{"compound": "Zr3Sn4Sb2", "space_group": "C2", "method": "DFT-r2SCAN", "lowest antisite pair formation energy [eV]": -0.01}
{"compound": "orthorhombic TiNiP", "space_group": "Pnma", "method": "DFT-r2SCAN", "lowest antisite pair formation energy [eV]": 2.29}